r²SCAN run on LuPt2Si2 (P4/nmm, no. 129) finished: permittivity at 633 nm (ε1) = -1.7, permittivity at 633 nm (ε2) = 11
r²SCAN run on Ti3Zn2N (P4_132, no. 213) finished: nearest neighbours (Ti–N) = 2.13 Å, nearest neighbours (Zn–Zn) = 2.51 Å
r²SCAN run on BeInF5 (C2/c, no. 15) finished: energy of formation = -3.1 eV per atom
r2SCAN+rVV10 run on Ag2TeSe2 (C2/m) finished: nearest neighbours (Ag–Se) = 2.59 Å, nearest neighbours (Te–Se) = 2.82 Å
r²SCAN run on Nb2MoAu (P4/mmm, no. 123) finished: elastic constant (C11) = 285 GPa, elastic constant (C12) = 173 GPa, elastic constant (C13) = 170 GPa, elastic constant (C33) = 236 GPa, elastic constant (C44) = 61.2 GPa, elastic constant (C66) = 61.5 GPa
r²SCAN run on CrB-type VB finished: states at the Fermi level per eV per atom of its element (V 3d) = 0.52, states at the Fermi level per eV per atom of its element (B 2p) = 0.034
r²SCAN run on ordered LiCd0.5Zn0.5F3 (R3, no. 146) finished: theoretical least direct gap = 4.68 eV
r²SCAN run on YZr3N4 (Pm-3m, no. 221) finished: states at the Fermi level = 0.28 per eV per atom